## Be6NiZn (11-20) surface in R-3m, d_slab = 5.5 Å
HSE06 results
electronic DOS in a window of about ±0.2 eV centered on the Fermi energy: 0.287 states/eV per atom

## Sr3BiS4 in I4/mmm
MACE-MPA-0 (machine-learned potential) results
remark: without LO-TO splitting
highest Γ-point phonon frequency: 203 cm⁻¹

## Ag4Zn4AlGa3Te12 in P1
HSE06 results
excess enthalpy over a mechanical mixture of Cm AgZnGaTe3 and Cm AgZnAlTe3: 0.092 meV atom⁻¹

## TiCuAl in P-6m2
EAM (force field) results
remark: doubtful: it relaxed to a cell whose proportions differ from the given one's by over 8%
B_0: 57 GPa